Ba₃Zr₂TiO₉ [P4/mmm, tetragonal] / PBEsol / mean electron effective mass: 0.69 electron masses